{"formula": "silylated SiO2 (α-cristobalite, (101) face) with 2.4 –OSi(CH₃)₃ and 2.4 residual OH per nm²", "case": "intact adsorbed BCl3, θ = 0.61 nm⁻²", "xc": "r²SCAN on r²SCAN+rVV10 geometries", "remark": "one of several forms of this termination; at best metastable, as a reacted form is lower", "shift of the vacuum level by the adsorbate (relative to the adsorbate-free surface) [eV]": 0.52}